Relaxed structures from a DFT study of the etch step CHF3(g) → CHF2 (on 1 As) + F (on 1 Ga) (CHF3 breaking its C-F bond) on bare In0.5Ga0.5As(110)

They can include metastable forms, forms that only their symmetry keeps from distorting, and reference structures, such as a clean host or a free molecule. Many lattices were held, and may come from another functional. Learned potentials proposed many of the starting structures, and made any amorphous part.

A slab (30 As, 1 C, 3 F, 15 Ga, 1 H and 15 In atoms), relaxed in r2SCAN+rVV10 with the first 24 atoms held:
65
Lattice="10.1604 0 0 -0.0606 14.3474 0 0 0 25" pbc="T T F"
As 9.29 2.441 6
As 2.495 7.223 6.001
As 5.863 12.005 6.002
As 2.868 0.101 6.187
As 6.235 4.884 6.186
As 9.6 9.665 6.185
In 0.324 0.246 6.726
In 3.692 5.027 6.726
In 7.057 9.808 6.729
Ga 7.025 2.679 6.833
Ga 0.23 7.46 6.834
Ga 3.598 12.243 6.835
As 5.894 1.146 8.337
In 0.028 3.471 8.277
As 9.26 5.927 8.338
In 3.393 8.253 8.278
As 2.467 10.711 8.339
In 6.761 13.036 8.279
Ga 3.418 1.101 8.382
Ga 6.785 5.884 8.382
Ga -0.008 10.668 8.379
As 2.648 3.445 8.492
As 6.013 8.226 8.495
As 9.381 13.01 8.493
As 5.932 4.768 10.442
As 9.295 9.553 10.439
As 2.499 14.332 10.44
In 6.846 2.306 10.491
As 9.474 2.273 10.536
Ga 3.449 4.684 10.487
As 2.677 7.048 10.534
In 0.05 7.091 10.491
Ga 6.811 9.473 10.489
As 6.047 11.838 10.539
In 3.422 11.875 10.484
Ga 0.012 14.256 10.489
As 2.55 3.521 12.484
As 5.906 8.3 12.48
As 9.27 13.087 12.488
As 6.084 1.024 12.646
Ga 0.088 3.453 12.59
As 9.437 5.793 12.633
Ga 3.439 8.23 12.589
As 2.641 10.572 12.623
Ga 6.806 13.025 12.596
In 3.457 1.064 12.694
In 6.807 5.84 12.711
In 0.016 10.628 12.701
Ga 0.333 7.375 14.138
Ga 3.699 12.147 14.126
Ga 7.139 2.591 14.19
In 0.289 0.267 14.258
In 3.675 5.036 14.265
In 7.04 9.81 14.254
As 9.5 2.625 14.787
As 2.679 7.388 14.79
As 6.038 12.154 14.785
As 6.144 4.659 14.993
As 9.512 9.43 14.98
As 2.703 14.195 14.954
F 6.83 1.145 16.385
H 5.092 0.161 16.673
C 5.789 0.813 17.204
F 5.199 1.949 17.58
F 6.308 0.218 18.276

A slab (30 As, 1 C, 3 F, 15 Ga, 1 H and 15 In atoms), relaxed in r2SCAN+rVV10 with the first 24 atoms held:
65
Lattice="10.1604 0 0 -0.0606 14.3474 0 0 0 25" pbc="T T F"
As 9.29 2.441 6
As 2.495 7.223 6.001
As 5.863 12.005 6.002
As 2.868 0.101 6.187
As 6.235 4.884 6.186
As 9.6 9.665 6.185
In 0.324 0.246 6.726
In 3.692 5.027 6.726
In 7.057 9.808 6.729
Ga 7.025 2.679 6.833
Ga 0.23 7.46 6.834
Ga 3.598 12.243 6.835
As 5.894 1.146 8.337
In 0.028 3.471 8.277
As 9.26 5.927 8.338
In 3.393 8.253 8.278
As 2.467 10.711 8.339
In 6.761 13.036 8.279
Ga 3.418 1.101 8.382
Ga 6.785 5.884 8.382
Ga -0.008 10.668 8.379
As 2.648 3.445 8.492
As 6.013 8.226 8.495
As 9.381 13.01 8.493
As 5.924 4.768 10.441
As 2.479 14.308 10.401
In 6.843 2.309 10.496
As 9.47 2.28 10.545
Ga 3.44 4.681 10.496
As 2.668 7.042 10.526
In 0.041 7.083 10.501
Ga 6.812 9.465 10.498
As 9.302 9.558 10.451
As 6.056 11.836 10.545
In 3.438 11.87 10.472
Ga -0.006 14.27 10.486
In 3.526 1.137 12.523
As 2.522 3.547 12.499
As 5.907 8.278 12.475
As 9.256 13.088 12.493
Ga 0.05 3.445 12.627
As 9.408 5.788 12.64
Ga 3.441 8.188 12.59
As 2.643 10.541 12.597
Ga 6.767 13.073 12.59
As 6.123 1.08 12.665
In 6.774 5.793 12.744
In 0.007 10.623 12.733
Ga 0.329 7.359 14.138
Ga 3.852 11.946 14.121
In 7.048 9.778 14.248
In 0.04 0.368 14.3
In 3.677 5.006 14.325
Ga 6.997 2.45 14.575
As 2.537 13.985 14.562
As 2.667 7.375 14.788
As 6.115 12.154 14.832
As 9.465 2.726 14.863
As 6.133 4.705 15.038
As 9.511 9.414 14.995
F 6.481 1.345 15.922
F 3.162 2.001 15.892
H 4.559 0.569 16.072
C 3.469 0.673 16.056
F 2.942 0.285 17.243

A slab (30 As, 1 C, 3 F, 15 Ga, 1 H and 15 In atoms), relaxed in r2SCAN+rVV10 with the first 24 atoms held:
65
Lattice="10.1604 0 0 -0.0606 14.3474 0 0 0 25" pbc="T T F"
As 9.29 2.441 6
As 2.495 7.223 6.001
As 5.863 12.005 6.002
As 2.868 0.101 6.187
As 6.235 4.884 6.186
As 9.6 9.665 6.185
In 0.324 0.246 6.726
In 3.692 5.027 6.726
In 7.057 9.808 6.729
Ga 7.025 2.679 6.833
Ga 0.23 7.46 6.834
Ga 3.598 12.243 6.835
As 5.894 1.146 8.337
In 0.028 3.471 8.277
As 9.26 5.927 8.338
In 3.393 8.253 8.278
As 2.467 10.711 8.339
In 6.761 13.036 8.279
Ga 3.418 1.101 8.382
Ga 6.785 5.884 8.382
Ga -0.008 10.668 8.379
As 2.648 3.445 8.492
As 6.013 8.226 8.495
As 9.381 13.01 8.493
As 5.928 4.765 10.442
As 9.298 9.546 10.435
As 2.502 14.33 10.439
In 6.847 2.306 10.489
As 9.472 2.275 10.535
Ga 3.443 4.682 10.494
In 0.057 7.087 10.486
As 2.683 7.051 10.538
Ga 6.813 9.473 10.491
As 6.049 11.838 10.54
In 3.425 11.871 10.488
Ga 0.016 14.256 10.486
As 2.529 3.512 12.486
As 5.907 8.307 12.488
As 9.276 13.092 12.479
As 6.075 1.019 12.639
Ga 0.06 3.455 12.601
As 9.431 5.799 12.63
Ga 3.439 8.236 12.597
As 2.65 10.584 12.639
Ga 6.813 13.022 12.598
In 3.448 1.055 12.701
In 6.805 5.846 12.704
In 0.023 10.637 12.684
Ga 0.338 7.377 14.13
Ga 3.706 12.174 14.147
Ga 7.129 2.598 14.159
In 3.668 5.031 14.249
In 0.287 0.244 14.281
In 7.03 9.837 14.253
As 9.474 2.605 14.796
As 2.677 7.381 14.793
As 6.049 12.182 14.799
As 6.138 4.655 14.984
As 9.507 9.43 14.957
As 2.713 14.219 14.981
F 9.358 13.183 16.366
H 0.514 11.688 16.675
C 10.057 12.392 17.238
F 9.165 11.762 17.996
F 0.629 13.196 18.007

A slab (30 As, 1 C, 3 F, 15 Ga, 1 H and 15 In atoms), relaxed in r2SCAN+rVV10 with the first 24 atoms held:
65
Lattice="10.1604 0 0 -0.0606 14.3474 0 0 0 25" pbc="T T F"
As 9.29 2.441 6
As 2.495 7.223 6.001
As 5.863 12.005 6.002
As 2.868 0.101 6.187
As 6.235 4.884 6.186
As 9.6 9.665 6.185
In 0.324 0.246 6.726
In 3.692 5.027 6.726
In 7.057 9.808 6.729
Ga 7.025 2.679 6.833
Ga 0.23 7.46 6.834
Ga 3.598 12.243 6.835
As 5.894 1.146 8.337
In 0.028 3.471 8.277
As 9.26 5.927 8.338
In 3.393 8.253 8.278
As 2.467 10.711 8.339
In 6.761 13.036 8.279
Ga 3.418 1.101 8.382
Ga 6.785 5.884 8.382
Ga -0.008 10.668 8.379
As 2.648 3.445 8.492
As 6.013 8.226 8.495
As 9.381 13.01 8.493
As 5.929 4.76 10.438
As 9.299 9.554 10.439
As 2.503 14.329 10.441
In 6.848 2.301 10.492
As 9.474 2.27 10.533
Ga 3.445 4.683 10.491
In 0.057 7.094 10.481
As 2.682 7.051 10.536
Ga 6.815 9.473 10.489
As 6.048 11.837 10.539
In 3.423 11.87 10.489
Ga 0.016 14.252 10.493
As 2.533 3.512 12.481
As 5.902 8.298 12.477
As 9.28 13.089 12.498
As 6.08 1.017 12.647
Ga 0.064 3.458 12.591
As 9.434 5.798 12.618
Ga 3.435 8.23 12.599
As 2.647 10.58 12.637
Ga 6.817 13.022 12.593
In 3.452 1.056 12.702
In 6.809 5.841 12.696
In 0.02 10.628 12.702
Ga 0.331 7.372 14.125
Ga 7.138 2.606 14.16
In 3.669 5.031 14.245
In 7.048 9.797 14.246
Ga 3.687 12.164 14.157
In 0.296 0.256 14.294
As 9.485 2.622 14.785
As 2.673 7.376 14.791
As 6.04 12.14 14.772
As 6.14 4.659 14.98
As 9.517 9.42 14.976
As 2.72 14.222 14.985
F 9.217 14.02 16.779
H 7.583 12.883 17.076
F 9.327 11.938 17.401
C 8.583 13.042 17.489
F 8.544 13.436 18.761
